{"formula": "Nb3Mo", "sg": "P4/mmm", "case": "neutral Nb vacancy (next to 8 Nb), 32-atom cell, Mo-rich", "xc": "DFT (PBEsol)", "energy of formation [eV]": 2.6}
{"formula": "InAl₅P₃Sb₃", "sg": "P3m1, #156", "case": "neutral phosphorus monovacancy (V(P)) (site 1 of 3), relative to the pure elements, supercell of 48 atoms", "xc": "SCAN", "remark": "doubtful: it includes the strain energy of another functional's geometry", "energy of formation [eV]": 3.4}
{"formula": "ordered Sn₀.₅Ge₀.₂₅Si₀.₂₅", "sg": "Cm, #8", "case": "neutral silicon monovacancy (V(Si)) (site 3 of 3), relative to the pure elements, supercell of 24 atoms", "xc": "hybrid DFT (HSE06)", "remark": "doubtful: it includes the strain energy of another functional's geometry", "energy of formation [eV]": 2.2}
{"formula": "IrRhIn₂", "sg": "P4/mmm, #123", "case": "neutral rhodium monovacancy (V(Rh)), relative to the pure elements, supercell of 32 atoms", "xc": "hybrid DFT (HSE06)", "remark": "doubtful: it includes the strain energy of another functional's geometry", "energy of formation [eV]": 0.8}
{"formula": "Nb₁₃Rh₃", "sg": "Amm2, #38", "case": "neutral niobium monovacancy (V(Nb)) (site 5 of 7), 32-atom host supercell, Nb-rich regime", "xc": "DFT (PBEsol)", "energy of formation [eV]": 3.2}
{"formula": "Ti2Ni2Ga", "sg": "P4/mbm", "case": "neutral Ga-on-Ti antisite, 30-atom cell, from the pure elements", "xc": "AM05", "remark": "doubtful: it includes the strain energy of another functional's geometry", "energy of formation [eV]": 0.7}
{"formula": "SrLaRu₂Si₂", "sg": "P4mm, #99", "case": "neutral silicon monovacancy (V(Si)) (site 2 of 2), relative to the pure elements, supercell of 24 atoms", "xc": "r2SCAN+SOC", "energy of formation [eV]": 3.7}
{"formula": "V3O7", "sg": "Pmmn", "case": "neutral O vacancy (site 1 of 3), 40-atom cell, O-rich", "xc": "vdW-DF", "remark": "doubtful: it includes the strain energy of another functional's geometry", "energy of formation [eV]": 2.8}
{"formula": "Zr2TaSe6", "case": "neutral Ta vacancy in a sheet, 36-atom cell, from the pure elements", "xc": "DFT (PBEsol)", "energy of formation [eV]": 4.1}
{"formula": "Bi₂Sb₂S₃", "sg": "R3̄m, #166", "case": "neutral sulfur monovacancy (V(S)) (6-fold site), relative to the pure elements, supercell of 28 atoms", "xc": "DFT (LDA)", "remark": "doubtful: it includes the strain energy of another functional's geometry", "energy of formation [eV]": 2.3}
{"formula": "Sn6GeSi5", "sg": "Pm", "case": "neutral Sn vacancy (site 2 of 6), 24-atom cell, from the pure elements", "xc": "hybrid DFT (HSE06)", "remark": "doubtful: it includes the strain energy of another functional's geometry", "energy of formation [eV]": 1.8}
{"formula": "CdZn₂Se₃", "sg": "I4̄m2, #119", "case": "neutral cadmium monovacancy (V(Cd)), relative to the pure elements, supercell of 30 atoms", "xc": "PBEsol+D3(BJ)", "remark": "doubtful: it includes the strain energy of another functional's geometry", "energy of formation [eV]": 3.2}
{"formula": "Mn₂FeTaO₆", "sg": "R3, #146", "case": "neutral manganese monovacancy (V(Mn)) (site 2 of 2), relative to the pure elements, supercell of 40 atoms", "xc": "DFT (r2SCAN)", "energy of formation [eV]": 2.8}
{"formula": "Sc9HfAl2", "sg": "P4/mmm", "case": "neutral Sc vacancy (site 4 of 4), 24-atom cell, from the pure elements", "xc": "SevenNet-0 (machine-learned potential)", "energy of formation [eV]": 1.4}
{"formula": "La₄Si₃", "sg": "I4̄3d, #220", "case": "neutral silicon monovacancy (V(Si)), 28-atom host supercell, La-rich regime", "xc": "PET-MAD-S 1.6 (machine-learned potential)", "energy of formation [eV]": 0.2}
{"formula": "Sr2Ag4ZnSn3", "sg": "P-4m2", "case": "neutral Ag vacancy (site 2 of 3), 30-atom cell, from the pure elements", "xc": "vdW-DF3-opt2", "remark": "doubtful: it includes the strain energy of another functional's geometry", "energy of formation [eV]": 0.8}
{"formula": "La₆AsP₂Te₃", "sg": "P1̄, #2", "case": "neutral tellurium monovacancy (V(Te)) (site 1 of 2), relative to the pure elements, supercell of 36 atoms", "xc": "r2SCAN+SOC", "remark": "doubtful: it includes the strain energy of another functional's geometry", "energy of formation [eV]": 4.4}
{"formula": "Si₂CGe", "sg": "Pmm2, #25", "case": "neutral germanium monovacancy (V(Ge)) (site 2 of 3), relative to the pure elements, supercell of 48 atoms", "xc": "DFT (r2SCAN)", "energy of formation [eV]": -0.5}
{"formula": "Ru₅Rh", "sg": "R32, #155", "case": "neutral carbon interstitial defect (Cᵢ), 24-atom host supercell, Ru-rich regime", "xc": "DFT (PBEsol)", "energy of formation [eV]": 1.9}
{"formula": "In₆PAs₂Sb₃", "sg": "Cm, #8", "case": "neutral arsenic monovacancy (V(As)) (site 2 of 2), relative to the pure elements, supercell of 24 atoms", "xc": "DFT (PBEsol)", "remark": "doubtful: it relaxed to a cell whose proportions differ from the given one's by over 8%", "energy of formation [eV]": 2.0}
{"formula": "Ti₄Nb₄Zn", "sg": "I4/mmm, #139", "case": "neutral niobium antisite on the titanium site (Nb(Ti)), relative to the pure elements, supercell of 27 atoms", "xc": "optB88-vdW", "remark": "doubtful: it includes the strain energy of another functional's geometry", "energy of formation [eV]": 0.0}
{"formula": "Zn5Se4Te", "sg": "Imm2", "case": "neutral Li interstitial, 30-atom cell, from the pure elements", "xc": "r2SCAN+SOC", "remark": "doubtful: it includes the strain energy of another functional's geometry", "energy of formation [eV]": 0.8}
{"formula": "GaAl2N2As", "sg": "P1", "case": "neutral Cu interstitial, 24-atom cell, from the pure elements", "xc": "optB88-vdW", "remark": "doubtful: it includes the strain energy of another functional's geometry", "energy of formation [eV]": 2.8}
{"formula": "Cu₄Al₃", "sg": "R3̄, #148", "case": "neutral copper antisite on the aluminum site (Cu(Al)), 28-atom host supercell, Al-rich regime", "xc": "rev-vdW-DF2", "remark": "doubtful: it includes the strain energy of another functional's geometry", "energy of formation [eV]": 0.1}
{"formula": "FeCoGa", "sg": "I4mm, #107", "case": "neutral gallium antisite on the cobalt site (Ga(Co)), relative to the pure elements, supercell of 27 atoms", "xc": "hybrid DFT (HSE06)", "remark": "doubtful: it includes the strain energy of another functional's geometry", "energy of formation [eV]": 1.8}
{"formula": "CaPb₄S₅", "sg": "I4/m, #87", "case": "neutral lead interstitial (Pbᵢ), relative to the pure elements, supercell of 30 atoms", "xc": "AM05", "remark": "doubtful: it includes the strain energy of another functional's geometry", "energy of formation [eV]": 2.7}
{"formula": "ScNb₂Rh₉", "sg": "P4/mmm, #123", "case": "neutral niobium antisite on the scandium site (Nb(Sc)), relative to the pure elements, supercell of 48 atoms", "xc": "hybrid DFT (HSE06)", "remark": "doubtful: it includes the strain energy of another functional's geometry", "energy of formation [eV]": 0.1}
{"formula": "MoSTe", "sg": "P3m1", "case": "neutral H interstitial, 36-atom cell, from the pure elements", "xc": "r2SCAN+rVV10", "energy of formation [eV]": 1.0}
{"formula": "TaPd₉Ga₂", "sg": "P4/mmm, #123", "case": "neutral gallium antisite on the tantalum site (Ga(Ta)), relative to the pure elements, supercell of 48 atoms", "xc": "DFT (r2SCAN)", "energy of formation [eV]": 0.4}
{"formula": "W₃ReS₄Se₄", "sg": "Pmm2, #25", "case": "neutral sulfur antisite on the selenium site (S(Se)) (site 2 of 2), relative to the pure elements, supercell of 24 atoms", "xc": "PET-OMat-S (machine-learned potential)", "remark": "doubtful: it includes the strain energy of another functional's geometry", "energy of formation [eV]": -0.5}
{"formula": "MnCoAl₁₂", "sg": "Amm2, #38", "case": "neutral aluminum monovacancy (V(Al)) (next to 10 Al and 1 Co), relative to the pure elements, supercell of 28 atoms", "xc": "BLYP", "remark": "doubtful: it includes the strain energy of another functional's geometry", "energy of formation [eV]": -0.6}
{"formula": "Ir₇In", "sg": "Fm3̄m, #225", "case": "neutral indium monovacancy (V(In)), 32-atom host supercell, In-rich regime", "xc": "DFT (LDA)", "remark": "doubtful", "energy of formation [eV]": 1.5}